1. FrAu$_{3}$SeS in Cm: rev-vdW-DF2 (remark: doubtful: it includes the strain energy of another functional's geometry) energy of mixing ΔE$_{mix}$ (reference states: FrAu$_{3}$Se$_{2}$ and FrAu$_{3}$S$_{2}$, both in space group P$\bar{3}$m1) 2.644 meV atom⁻¹
2. Fr$_{2}$Au$_{6}$Se$_{3}$S in Cm: r²SCAN0 (remark: doubtful: it includes the strain energy of another functional's geometry) energy of mixing ΔE$_{mix}$ (reference states: FrAu$_{3}$Se$_{2}$ and FrAu$_{3}$S$_{2}$, both in space group P$\bar{3}$m1) 1.113 meV atom⁻¹